HSE06 gives cadmium hafnium oxide (Cd2HfO4) (C2/m, #12) (+1.5% biaxial strain in the (001) plane) a calculated Eg^dir of 3.188 eV, a strain energy of 1.746 meV atom⁻¹ and an average in-plane stress (tensile positive) of 1.223 GPa. HSE06 predicts that Cd2Mg2STe5Zn2 (C2, #5) has a calculated Eg^dir of 2.028 eV. SCAN+rVV10 gives Hg2SSeSnTe (P21, #4) a calculated Eg^dir of 1.326 eV. LC-ωPBE gives zircon (ZrSiO4) a calculated Eg^dir of 12.67 eV. r2SCAN+SOC gives BaCaBeSb2 (Cmc21) a calculated Eg^dir of 0.548 eV. HSE06+D3 predicts that Cl2H5N (Imm2, #44) (at 4 GPa) has a calculated Eg^dir of 7.419 eV. HSE06 predicts that Ba2SSeTe2 (P1, #1) has a calculated Eg^dir of 1.613 eV. LDA gives CuAgZnSiSTe3 (P1) a calculated Eg^dir of 0.151 eV.